formula	symmetry	method	result
Sr₄ZnGa₂	I4/mmm, No. 139	r²SCAN	field gradient Vzz (Sr) 5.05 ×10²¹ V/m²; field gradient's asymmetry (Sr) 0.34; quadrupole coupling size (Sr) 37.2 MHz; highest NQR line (Sr) 6.14 MHz; field gradient Vzz (Zn) -2.28 ×10²¹ V/m²; field gradient's asymmetry (Zn) 0.00
Mg(VO)₂(PO₄)₂	C2/m, No. 12	r2SCAN+U	field gradient Vzz (Mg) -0.96 ×10²¹ V/m²; field gradient's asymmetry (Mg) 0.29; quadrupole coupling size (Mg) 4.62 MHz; highest NQR line (Mg) 1.36 MHz; field gradient Vzz (V) 11.1 ×10²¹ V/m²; field gradient's asymmetry (V) 0.06
FrRbCu₂Te₂	Cm, No. 8	r2SCAN+rVV10	field gradient Vzz (Fr) 7.90 ×10²¹ V/m²; field gradient's asymmetry (Fr) 0.09; field gradient Vzz (Rb) 1.23 ×10²¹ V/m²; field gradient's asymmetry (Rb) 0.52; quadrupole coupling size (Rb) 3.95 MHz; highest NQR line (Rb) 2.06 MHz
inverse trirutile Cr₂WO₆	-	r2SCAN+U	field gradient Vzz (Cr) -0.139 ×10²¹ V/m²; field gradient's asymmetry (Cr) 0.18; quadrupole coupling size (Cr) 0.504 MHz; highest NQR line (Cr) 0.253 MHz; field gradient Vzz (W) -10.0 ×10²¹ V/m²; field gradient's asymmetry (W) 0.66